Q: What does LDA give for a nanosheet of 2H ε-GaSe (layer number N = 1) (remark: doubtful: it includes the strain energy of another functional's geometry)?
A: The E_f is -0.5 eV/atom.

Task: estimate the PBEsol result for CdHgSTe in R3m.
Answer: lattice constant a 4.371 Å, lattice parameter c 21.42 Å, mass density 6.642 g cm⁻³, ⟨dNN⟩ 2.597 Å and shortest nearest-neighbor distance 2.503 Å

Q: What does PBE give for the (100) surface of PbS2 in I4/mcm (12.1 Å film) (remark: doubtful: it includes the strain energy of another functional's geometry)?
A: The γ_surf is 0.3 J/m2.

Q: What does PBEsol give for a neutral palladium vacancy in PtPdSi in I-4m2 (supercell of 24 atoms)?
A: The density of states N(E) averaged over approximately EF ± 0.4 eV is 0.385 states/eV per atom.